Computed values

With r²SCAN+rVV10, we obtain for Be-doped tetragonal (P42/nmc) HfO2 with Be on 3.12% of cation sites and compensating vacancies on 1.56% of O sites (epitaxial constraint: polar phase (001), biaxial strain -2%, orientation of lowest energy for this phase, 1 SQS, Hf31BeO63) (remark: the tetragonal cell is distorted, and is tetragonal only on average) an average Born effective charge of Be of 2.09 e, an average Born effective charge of Hf of 5.20 e and an average Born effective charge of O of -2.59 e.